Relaxed structures from a DFT study of an O vacancy holding one H in amorphous In-Sn oxide (In:Sn = 5:1)

They can include metastable forms and reference structures, such as a clean host or a free molecule. Learned potentials proposed many of the starting structures, and made any amorphous part.

A periodic cell (HIn50O94Sn10, charge +1), relaxed in r2SCAN:
155
Lattice="12.6684 0 0 0 12.6684 0 0 0 12.6684" pbc="T T T"
Sn 10.144 11.043 0.03
O 6.64 5.655 0.135
In 7.885 3.96 0.165
In 7.638 7.537 0.355
In 3.008 11.672 0.511
O 6.685 0.049 0.645
O 3.604 9.589 0.598
O 9.295 9.197 0.672
In 1.517 5.874 0.796
O 12.168 7.682 0.798
In 4.684 5.013 1.002
O 12.183 4.712 1.053
O 6.125 8.842 1.18
O 1.108 1.699 1.298
In 7.073 10.71 1.253
In 5.308 1.391 1.409
O 9.172 6.483 1.431
O 10.56 1.201 1.599
O 5.969 3.412 1.581
In 0.62 9.486 1.643
O 11.502 10.629 1.575
In 12.429 0.083 1.66
O 8.968 11.505 1.721
O 2.762 4.504 1.761
O 1.876 7.724 1.879
In 4.061 8.015 1.909
In 10.591 3.305 2.022
O 1.522 11.453 1.976
In 11.285 6.365 2.125
O 8.492 2.924 2.187
O 4.007 12.635 2.193
In 1.251 3.363 2.545
In 8.711 0.698 2.638
O 4.998 6.34 2.589
In 10.045 9.534 2.716
O 6.646 1.292 3.246
O 0.559 5.573 3.241
O 8.192 8.719 3.294
O 6.574 11.056 3.286
Sn 6.912 3.369 3.443
O 10.286 4.972 3.436
In 2.43 0.121 3.575
O 12.064 2.957 3.57
In 8.741 6.665 3.584
O 10.716 7.732 3.703
O 0.256 0.144 3.781
O 0.476 9.162 3.756
O 7.234 5.308 4.018
In 1.366 7.329 3.983
O 1.988 2.247 4.143
O 3.41 7.864 4.161
O 10.73 10.737 4.211
O 5.143 3.759 4.316
In 5.706 12.522 4.498
In 5 5.975 4.648
Sn 6.961 9.581 4.571
O 9.142 0.282 4.704
In 11.903 4.777 4.729
In 0.123 10.908 4.747
O 2.268 11.085 5.038
O 3.92 0.628 5.112
In 12.559 1.645 5.224
O 8.053 3.046 5.153
O 6.324 7.811 5.165
In 3.612 2.802 5.258
In 3.629 9.326 5.583
O 5.376 10.525 5.599
O 9.19 6.541 5.724
O 0.029 6.615 5.705
O 3.253 4.998 5.885
Sn 9.919 11.318 5.886
In 10.865 7.721 6.021
O 8.104 10.329 6.046
In 7.948 4.902 6.105
O 11.892 12.2 6.206
O 6.74 0.325 6.302
Sn 8.703 1.501 6.271
O 10.691 2.243 6.33
O 0.251 3.752 6.28
O 6.03 5.543 6.61
O 1.541 1.048 6.737
O 10.939 9.686 6.71
O 4.267 7.688 6.895
In 2.797 11.976 6.906
In 1.481 5.511 6.994
O 4.152 2.621 7.302
In 6.338 7.622 7.267
O 2.839 9.89 7.413
O 9.398 12.572 7.387
In 6.532 11.157 7.476
O 7.591 2.337 7.771
In 4.533 4.753 7.817
In 5.733 1.347 7.936
Sn 11.546 3.513 7.921
H 9.601 4.297 7.915
In 12.584 0.194 8.057
O 8.75 4.766 8.075
O 4.477 12.255 8.077
O 1.686 7.272 8.153
In 2.142 2.46 8.275
O 10.799 7.453 8.376
O 6.132 9.4 8.45
O 2.576 4.475 8.606
O 12.659 5.236 8.56
Sn 3.367 8.296 8.552
O 0.103 2.16 8.707
O 7.448 7.043 8.907
In 10.933 9.632 8.854
O 1.59 11.98 8.994
O 9.007 10.291 9.11
O 7.262 12.339 9.178
O 4.321 6.451 9.341
O 5.783 3.878 9.372
Sn 12.663 7.088 9.359
O 11.335 11.822 9.352
Sn 9.275 12.334 9.421
In 9.342 6.272 9.558
O 0.122 9.102 9.563
In 7.965 3.107 9.659
O 9.576 1.678 9.861
O 5.309 1.059 10.025
In 7.591 9.013 10.003
In 3.394 12.534 10.052
O 2.932 2.103 10.16
O 3.515 9.165 10.315
In 2.783 5.404 10.537
In 6.157 5.883 10.544
O 8.18 4.884 10.726
O 11.242 6.215 10.803
In 0.27 11.184 10.841
O 1.292 6.852 10.923
Sn 4.903 2.747 10.97
O 8.907 7.695 11.111
In 6.633 12.516 11.241
O 6.232 7.862 11.259
O 10.986 9.916 11.257
O 12.288 2.4 11.414
O 6.929 2.501 11.547
O 4.491 4.615 11.544
O 9.079 12.364 11.519
In 11.916 4.388 11.645
O 7.05 10.435 11.626
O 4.525 11.609 11.582
O 1.87 12.593 11.638
In 10.484 1.475 11.838
O 1.472 4.342 11.817
In 2.299 8.418 11.839
In 5.115 9.536 11.761
In 1.68 2.098 11.979
In 10.702 8.01 12.073
O 1.105 9.972 12.304
O 11.696 12.383 12.277
O 3.966 1.967 12.58
O 9.953 3.463 12.566
O 3.409 6.756 12.664

A periodic cell (HIn50O94Sn10, charge +1), relaxed in HSE06:
155
Lattice="12.6684 0 0 0 12.6684 0 0 0 12.6684" pbc="T T T"
O 3.415 6.723 0.056
Sn 10.057 11.095 0.1
In 7.881 3.94 0.176
O 6.655 5.633 0.183
In 7.615 7.535 0.378
In 2.948 11.646 0.44
O 3.62 9.581 0.58
O 6.57 12.656 0.592
O 9.231 9.247 0.708
O 12.075 7.788 0.819
In 1.544 5.841 0.876
O 12.172 4.77 1.018
In 4.702 5.019 1.017
O 1.057 1.679 1.189
O 6.12 8.829 1.211
In 7.016 10.713 1.284
In 5.278 1.371 1.395
O 9.159 6.527 1.46
O 5.929 3.379 1.624
In 0.563 9.522 1.63
O 11.445 10.675 1.6
In 12.397 0.103 1.704
O 10.573 1.235 1.73
O 8.888 11.567 1.739
O 2.791 4.464 1.776
O 1.845 7.776 1.812
In 4.045 8.034 1.937
O 1.483 11.475 1.936
In 10.609 3.33 2.023
In 11.276 6.403 2.097
O 3.949 12.622 2.104
O 8.491 2.955 2.197
In 1.328 3.257 2.469
O 4.918 6.329 2.643
In 8.757 0.726 2.714
In 10.036 9.515 2.744
O 6.675 1.261 3.234
O 0.576 5.697 3.154
O 6.533 11.004 3.318
O 10.34 4.974 3.409
O 8.207 8.698 3.366
O 12.173 3.01 3.525
Sn 6.921 3.337 3.456
In 2.465 0.071 3.558
In 8.757 6.64 3.598
O 10.717 7.723 3.715
O 0.435 9.217 3.724
O 0.276 0.171 3.794
O 2.114 2.197 4.03
O 7.244 5.283 4.026
In 1.356 7.421 3.953
O 3.358 8.01 4.117
O 10.713 10.74 4.221
O 5.189 3.71 4.384
In 5.788 12.513 4.542
In 11.999 4.839 4.645
Sn 6.963 9.555 4.615
O 9.146 0.266 4.747
In 5.064 5.905 4.668
In 0.118 10.941 4.736
O 2.265 11.101 5.041
O 3.974 0.585 5.092
In 12.597 1.7 5.199
O 8.075 3.027 5.172
O 6.32 7.796 5.214
In 3.621 2.762 5.266
In 3.639 9.349 5.619
O 5.396 10.511 5.63
O 9.23 6.471 5.711
O 0.071 6.645 5.676
O 3.271 4.976 5.902
Sn 9.918 11.295 5.905
In 10.871 7.675 6.019
In 7.957 4.878 6.123
O 8.098 10.347 6.061
O 0.235 3.823 6.236
O 11.901 12.11 6.242
O 6.795 0.334 6.32
Sn 8.751 1.493 6.3
O 10.743 2.186 6.301
O 1.543 1.176 6.576
O 6.041 5.521 6.636
O 10.887 9.63 6.701
In 2.865 12.061 6.837
O 4.245 7.691 6.913
In 1.491 5.513 7.006
O 4.164 2.585 7.299
In 6.3 7.601 7.309
O 2.868 9.92 7.439
O 9.444 12.556 7.416
In 6.507 11.158 7.494
O 7.632 2.321 7.793
In 4.527 4.721 7.822
In 5.771 1.356 7.934
Sn 11.549 3.532 7.875
H 9.595 4.308 7.94
In 12.599 0.206 8.016
O 4.574 12.248 8.018
O 8.744 4.768 8.094
O 1.647 7.293 8.141
In 2.144 2.41 8.257
O 10.799 7.428 8.379
O 6.173 9.391 8.461
O 0.101 2.162 8.639
O 2.574 4.438 8.599
O 0.014 5.234 8.574
Sn 3.322 8.292 8.55
O 1.803 12.275 8.708
In 10.943 9.613 8.807
O 7.44 7.038 8.928
O 9.057 10.278 9.172
O 7.288 12.307 9.19
O 4.313 6.415 9.33
O 5.778 3.852 9.372
Sn 12.651 7.067 9.378
O 11.413 11.814 9.37
Sn 9.29 12.313 9.442
In 9.332 6.272 9.573
O 0.046 9.07 9.643
In 7.962 3.108 9.674
O 9.561 1.658 9.864
O 5.323 1.059 10.016
In 7.59 9.003 10.015
In 3.418 12.546 10
O 2.944 2.109 10.15
O 3.495 9.071 10.338
In 2.783 5.369 10.533
In 6.147 5.871 10.55
O 8.165 4.885 10.734
O 11.239 6.232 10.816
O 1.316 6.835 10.907
Sn 4.908 2.74 10.973
In 0.109 11.168 10.994
O 8.901 7.7 11.124
In 6.596 12.46 11.212
O 12.27 2.444 11.346
O 6.233 7.832 11.284
O 10.946 9.991 11.35
O 4.505 4.61 11.547
O 4.463 11.57 11.512
O 9.052 12.373 11.523
O 1.792 12.541 11.519
O 6.922 2.525 11.555
In 11.957 4.425 11.635
O 7.006 10.401 11.612
In 5.093 9.505 11.738
In 10.481 1.516 11.794
O 1.488 4.333 11.838
In 1.647 2.074 11.894
In 2.29 8.37 11.894
In 10.659 8.071 12.077
O 1.123 9.963 12.313
O 11.612 12.448 12.346
O 3.958 1.942 12.549
O 9.948 3.439 12.586
